Calculated properties

- bare Cu(111) surface, surface Cu atom (bonded to 9 Cu, and to S of the adsorbate; 0.1 Å above the adsorbate-free surface's top heavy atom; one of 4 alike) beside reacted Me2S2 (split into 2 × CH3S (on Cu)), θ = 1.14 nm⁻²: r²SCAN on r²SCAN+rVV10 geometries (remark: other products may be lower) ground-state q_Bader(Cu) 0.11 e, atoms-in-molecules (AIM) charge on Cu with the core vacancy present and its charge counted 0.61 e